Simulation summary

At the transition-state theory on PBEsol with r2SCAN+rVV10's prefactor level, a single Ta adatom at a close-packed step of Ir(100) (remark: the same calculation in r2SCAN+rVV10 missed its lab check on barriers) shows a rate per path of hopping on the terrace (25 °C) of 2.7e-14 s⁻¹, a rate per path of hopping on the terrace (100 °C) of 4.4e-09 s⁻¹, a rate per path of hopping on the terrace (250 °C) of 0.0038 s⁻¹ and a rate per path of hopping on the terrace (400 °C) of 7.5 s⁻¹.